* zircon-type hafnium(IV) silicate, Sc substituting for Hf (Sc_Hf), total spin moment of 2 μB in the +1 charge state and 1 μB in the 0 charge state: HSE06 + one-dimensional multiphonon theory (remark: the same atoms are lower as another defect; a real capture probably passes through an excited state; from an extrapolated curve; such values missed their lab check badly, and real capture can be far faster) hole capture cross-section σp at room temperature via direct multiphonon emission, defect charge q = 0 before capture 1.3e-16 cm², hole capture cross-section σp at 150 K via direct multiphonon emission, defect charge q = 0 before capture 6.8e-18 cm², hole capture cross-section σp at 450 K via direct multiphonon emission, defect charge q = 0 before capture 5.3e-16 cm², direct multiphonon hole capture coefficient at room temperature for the defect in charge state 0 7.8e-10 cm³/s, activation energy of the hole capture cross section near 300 K for charge state 0 0.10 eV
* amorphous HfF4, reaction Hf(NMe2)2* + F* + HNMe2(g) → Hf(NMe2)3* + HF(g) at a top Hf atom (originally bonded to 6 F), 1.39 nm² cell: HSE06-D3(BJ)//r2SCAN+rVV10 (remark: not checked against measurements; a state may be metastable; one site of one small amorphous model) reaction energy for uptake of the ligand 1.13 eV